With PET-OMAD-S (machine-learned potential), we obtain for BaRu2BP (space group I4mm) a volume of 18.3 Å³/atom.
With HSE06 hybrid DFT, we obtain for the (010) surface of RhAsS (space group Pca21) (11.5 Å film) a mean distance to the nearest neighbour of 2.286 Å, a distance between the film's outermost nuclei of 9.864 Å and a shortest distance between two atoms of 2.230 Å.
With PBEsol+SOC, we obtain for the (1 0 1) facet of Mn2FeAl3 (space group P4/mmm) (5.4-Å-thick slab) a surface energy of 2.33 J/m2.
Calculations on a neutral In vacancy (site 4 of 7) in In7As3Sb4 (space group Cm) (42-atom cell, from the pure elements) with r2SCAN+D4 (remark: doubtful: it includes the strain energy of another functional's geometry) yield a defect formation energy of 2.62 eV.
Calculations on the (0 0 1) facet of InHBr (space group C2/m) (17.9-Å-thick slab) with HSE03 yield an electron affinity of 2.77 eV.
Calculations on a neutral Ga-on-Al antisite (site 4 of 4) in ordered Ga0.5Al0.5As0.125Sb0.875 (space group P1) (simulation box of 32 atoms) with r2SCAN meta-GGA yield a mean outward shift of the defect site's first shell of neighbours of -0.006 Å and a largest shift of a host atom of 0.010 Å.
With LDA+U, we obtain for Bi at the Te position in MnTe (space group I-4m2) (1 in every 16 substituted) (remark: doubtful) a net spin moment of the cell of 0.115 μB and a largest spin moment on one atom of 4.433 μB.
Calculations on Li at the Mg position (4-fold site) in ordered Mg2.5Zn0.5Ga (space group P63/mmc) (1 in every 30 substituted) with HSE06 hybrid DFT (remark: doubtful) yield a substitution energy of -0.23 eV.
With HSE12, we obtain for NiCu2Sn4 (space group C2/m) a density of states within about 0.2 eV of the Fermi level of 0.248 states/eV per atom.
Calculations on the (1 0 0) facet of Cu2GeSe2Te (space group Imm2) (8.1-Å-thick slab) with PET-MAD-S 1.6 (machine-learned potential) yield a surface energy of 0.36 J/m2.
With SevenNet-l3i5 (machine-learned potential), we obtain for Mg2Sc2Pd (space group I4/mmm) (remark: without LO-TO splitting) a top optical phonon of 205 cm-1.
With SOGGA, we obtain for a neutral missing Sn atom (12-fold site) in Sr3In8Sn3 (space group C2/m) (simulation box of 28 atoms) a density of states within about 0.4 eV of the Fermi level of 0.412 states/eV per atom.